DFT results

Crystal; Symmetry; System; Functional; Result; experiment
Cs2TeSeS; Cm; -; r2SCAN; "density 4.36 g/cm³; energy above competing phases 30 meV/atom; cohesive energy 2.81 eV/atom"; -
trigonal Sr6N3HI2; P-3m1, #164; -; r²SCAN+rVV10; "density 4.71 g/cm³; energy above competing phases 9 meV/atom; cohesive energy 3.77 eV/atom"; -
tetragonal In2SeS2; I4_1md, #109; -; r²SCAN+rVV10; "density 4.10 g/cm³; energy above competing phases 70 meV/atom; cohesive energy 3.50 eV/atom"; -
tetragonal Al2NiZr5; I4/mcm, #140; -; r²SCAN+rVV10; "density 5.98 g/cm³; energy above competing phases 78 meV/atom; cohesive energy 5.63 eV/atom; states at Fermi level 0.88 per eV per atom"; -
rhombohedral BiYAg2S4; R-3m, #166; -; r2SCAN; "density 6.11 g/cm³; energy above competing phases 20 meV/atom; cohesive energy 3.92 eV/atom"; -
Ra3SnSe3S; Cmc21; -; r²SCAN+rVV10; "density 6.49 g/cm³; energy above competing phases -1 meV/atom; cohesive energy 4.30 eV/atom"; -
orthorhombic In4PdNa; Pmma, #51; -; r2SCAN; "density 6.98 g/cm³; energy above competing phases 20 meV/atom; cohesive energy 2.81 eV/atom; states at Fermi level 0.20 per eV per atom"; -
triclinic Sn3ZnCuP5; P1, #1; -; r²SCAN+rVV10; "density 4.74 g/cm³; energy above competing phases 9 meV/atom; cohesive energy 3.56 eV/atom"; -
monoclinic Zn4Ag5Mg; C2/m, #12; -; r2SCAN; "density 8.40 g/cm³; energy above competing phases 37 meV/atom; cohesive energy 2.25 eV/atom; states at Fermi level 0.27 per eV per atom"; -
KSrP; P63/mmc; -; r²SCAN+rVV10; "density 3.16 g/cm³; cohesive energy 3.04 eV/atom"; -
orthorhombic CoZr2P; Pmmn, #59; -; r2SCAN; "density 6.84 g/cm³; energy above competing phases -5 meV/atom; cohesive energy 5.85 eV/atom; states at Fermi level 0.52 per eV per atom"; -
ThCr2Si2-type Co2ScSi2; -; -; r2SCAN; "density 5.43 g/cm³; energy above competing phases -59 meV/atom; cohesive energy 5.28 eV/atom; states at Fermi level 0.42 per eV per atom"; -
tetragonal BeSrF4; I4_1/a, #88; -; r2SCAN; "density 3.90 g/cm³; cohesive energy 5.43 eV/atom"; -
cubic SnPtCa; F-43m, #216; -; r2SCAN; "density 8.03 g/cm³; energy above competing phases 193 meV/atom; cohesive energy 4.48 eV/atom; states at Fermi level 0.73 per eV per atom"; -
CdTaS2; P63/mmc; -; r2SCAN; "density 7.21 g/cm³; energy above competing phases 34 meV/atom; cohesive energy 4.67 eV/atom; states at Fermi level 0.45 per eV per atom"; -
rhombohedral ScBr3; R-3, #148; -; r²SCAN+D4; "density 3.86 g/cm³; energy above competing phases -341 meV/atom"; density 3.914 g/cm³
tetragonal Ti2ZnCaO6; P4_2mc, #105; -; r2SCAN; "density 4.70 g/cm³; energy above competing phases 15 meV/atom; cohesive energy 6.04 eV/atom"; -
orthorhombic Nb2O5; Fmm2, #42; NSP calculation; r2SCAN; "density 4.43 g/cm³; cohesive energy 6.74 eV/atom"; Nb2O5 (phase not stated): density 4.55 g/cm³, cohesive energy 6.79 eV per atom
monoclinic GeAsS; C2/m, #12; -; r²SCAN+D4; density 3.96 g/cm³; -
CaB6N6Cl2; P3; -; r²SCAN+rVV10; "density 2.15 g/cm³; energy above competing phases 22 meV/atom; cohesive energy 6.43 eV/atom"; -
hexagonal Zn6Ca2Ge3; P-62m, #189; -; r2SCAN; "density 5.59 g/cm³; energy above competing phases -9 meV/atom; cohesive energy 2.61 eV/atom; states at Fermi level 0.18 per eV per atom"; -
Hf6CoBi2; P-62m; -; r2SCAN; "density 13.45 g/cm³; energy above competing phases -19 meV/atom; cohesive energy 5.54 eV/atom; states at Fermi level 0.55 per eV per atom"; -
AcPdGe2Si; I4mm; -; PBEsol; "density 8.46 g/cm³; states at Fermi level 0.24 per eV per atom"; -
monoclinic Ag3Cs2I7; Pm, #6; -; r²SCAN+rVV10; "density 5.05 g/cm³; energy above competing phases 47 meV/atom; cohesive energy 2.48 eV/atom"; -